Computed values

crystal  symmetry  functional  unit-cell parameter a [Å]  c-axis length [Å]
SrRu2Ge2  I4/mmm  DFT-r2SCAN  4.323  10.32